First-principles data

| Crystal | Symmetry | Method | Result |
|---|---|---|---|
| Hf2PdN | P63/mmc | r²SCAN | density ρ 13.05 g/cm3; ⟨d_NN⟩ 2.396 Å; lattice parameter a 3.184 Å; c-axis lattice parameter 13.84 Å; avg. NN distance at the Hf site (3 neighbors) 2.247 Å |
| Na2ClBr | P4/mmm | HSE06 | density ρ 2.709 g/cm3; ⟨d_NN⟩ 2.911 Å; lattice parameter a 4.121 Å; c-axis lattice parameter 5.822 Å; avg. NN distance at the Na site (6 neighbors) 2.913 Å |
| ScTaP2 | I41/amd | r²SCAN | density ρ 7.029 g/cm3; ⟨d_NN⟩ 2.552 Å; lattice parameter a 5.140 Å; c-axis lattice parameter 10.29 Å; avg. NN distance at the Ta site (6 neighbors) 2.562 Å |
| Ca2Al4SeS7 | Pm | r²SCAN | density ρ 2.595 g/cm3; ⟨d_NN⟩ 2.366 Å; lattice parameter a 5.932 Å; b lattice parameter 10.22 Å; c-axis lattice parameter 5.974 Å; conventional unit cell angle β 119.8 deg |
| Ti6In2N | P-3m1 | r²SCAN | density ρ 6.035 g/cm3; ⟨d_NN⟩ 2.274 Å; lattice parameter a 5.932 Å; c-axis lattice parameter 4.792 Å; avg. NN distance at the In site (12 neighbors) 2.966 Å |
| Nb3Mo3RuCu | Pmm2 | r²SCAN | density ρ 9.585 g/cm3; ⟨d_NN⟩ 2.565 Å; lattice parameter a 5.022 Å; b lattice parameter 5.032 Å; c-axis lattice parameter 5.013 Å; avg. NN distance at the Cu site (12 neighbors) 2.812 Å |
| TiV3 | P4/mmm | PBEsol | density ρ 6.061 g/cm3; ⟨d_NN⟩ 2.614 Å; lattice parameter a 4.274 Å; c-axis lattice parameter 3.010 Å; avg. NN distance at the V site (8 neighbors) 2.614 Å |
| Al4N2PAs | I-42m | r²SCAN | density ρ 3.302 g/cm3; ⟨d_NN⟩ 2.077 Å; lattice parameter a 4.967 Å; c-axis lattice parameter 9.860 Å; avg. NN distance at the Al site (4 neighbors) 2.159 Å |
| Ta3Ti3Ge2Si | P-62m | r²SCAN | density ρ 9.896 g/cm3; ⟨d_NN⟩ 2.588 Å; lattice parameter a 6.812 Å; c-axis lattice parameter 3.590 Å; avg. NN distance at the Ta site (11 neighbors) 2.882 Å |
| CGeSi4 | P3m1 | r²SCAN | density ρ 3.184 g/cm3; ⟨d_NN⟩ 2.137 Å; lattice parameter a 3.629 Å; c-axis lattice parameter 9.007 Å; avg. NN distance at the C site (4 neighbors) 2.102 Å |
| RbKCdO2 | I4mm | r²SCAN | density ρ 3.886 g/cm3; ⟨d_NN⟩ 2.282 Å; lattice parameter a 3.999 Å; c-axis lattice parameter 14.37 Å; avg. NN distance at the Cd site (2 neighbors) 1.973 Å |
| Pb7Se6Te | R3m | r²SCAN | density ρ 6.213 g/cm3; ⟨d_NN⟩ 2.869 Å; lattice parameter a 4.210 Å; c-axis lattice parameter 107.2 Å; avg. NN distance at the Pb site (4 neighbors) 3.047 Å |